Compound & System & Theory & Remark & Result \\
\hline
As vacancy in the interfacial region of pseudomorphic In$_{0.5}$Ga$_{0.5}$As on InP(001) & d$_{int}$ = 9.6 Å in In$_{0.5}$Ga$_{0.5}$As (interface #2), 1NN shell: 2 Ga, 2 In & TASK & one site in one model; not converged with the cell's size; the same calculation in HSE06 missed its lab check & E(+1/-1) − E$_{V}$, with E$_{V}$ of In$_{0.5}$Ga$_{0.5}$As 0.68 eV \\
O vacancy–Cl complex in the interface region of Al$_{2}$O$_{3}$ on the As-terminated (001) surface of In$_{0.5}$Ga$_{0.5}$As & 1.0 Å into amorphous Al$_{2}$O$_{3}$ from interface 1, the upper As-terminated In$_{0.5}$Ga$_{0.5}$As(001) face against Al$_{2}$O$_{3}$ & HSE06 & one site in one model; a metastable level; the glass itself may hold the carrier; the defect moves or rebonds away from this site; includes a wider rearrangement of the stack; this method missed its lab check & E(0/-1) − E$_{V}$, with E$_{V}$ of In$_{0.5}$Ga$_{0.5}$As 0.29 eV \\